First-principles data

| Formula | Space group | Case | Theory | Remark | A_iso(⁵⁷Fe) [MHz] | ⁵⁷Fe dipolar hyperfine parameter A_dip (A∥ = A_iso + 2A_dip) [MHz] |
|---|---|---|---|---|---|---|
| BN | F-43m, no. 216 | B-site Fe (FeB), charge 0, spin 5/2, about Td symmetry, nucleus: Fe with 4 N at 1.81 Å, part of the defect and with the most spin | r2SCAN on HSE06 geometries | transition-metal guests' couplings missed their lab check; the orbital term is left out, and may be large | -8.53 | 0.00 |
| InP | - | In-site Fe (FeIn), charge -1, spin 2, about D2d symmetry, nucleus: Fe with 4 P at 2.43 Å, part of the defect and with the most spin | r2SCAN on HSE06 geometries | transition-metal guests' couplings missed their lab check; the orbital term is left out, and may be large | -5.55 | 4.57 |
| GaN | - | Ge-Fe pair (GeGa–FeGa), charge 0, spin 2, about C1 symmetry, nucleus: Fe with 4 N at 2.02 to 2.10 Å, part of the defect and with the most spin | DD-PBE0 on HSE06 geometries | transition-metal guests' couplings missed their lab check; the orbital term is left out, and may be large | -13.6 | 5.58 |